Ca2AlGa7 in C222 was studied in DFT (LDA) (remark: doubtful: it includes the strain energy of another functional's geometry), where its formation energy referenced to the I4/mmm phases of CaAl4 and CaGa4 equals -15.63 meV per atom. Within HISS, Ca2Al7Ga in C222 (remark: doubtful: it includes the strain energy of another functional's geometry) is found to have a formation energy referenced to the I4/mmm phases of CaAl4 and CaGa4 of 8.584 meV per atom.